{"formula": "Sc2Zn", "sg": "Cmcm", "xc": "r2SCAN+SOC", "electronic density of states near the Fermi level (within about 0.2 eV) [states/eV per atom]": 0.966}
{"formula": "ScFe", "sg": "Pm-3m", "xc": "r2SCAN+rVV10", "ΔHf [eV atom⁻¹]": 0.10}
{"formula": "Ta2SrCa3O9", "sg": "P63/m", "xc": "PBEsol", "elastic constant C33 [GPa]": 126.0, "elastic constant C44 [GPa]": 41.14, "maximum zone-centre vibrational frequency of the computational cell [cm⁻¹]": 800.6, "ν_VRH": 0.303, "vL (polycrystal) [km s⁻¹]": 5.425, "aggregate shear-wave velocity VS [km s⁻¹]": 2.885}
{"formula": "SnV4B2Se", "sg": "P-6m2", "xc": "r2SCAN", "bulk resistivity at room temperature [μΩ-cm]": 33.2}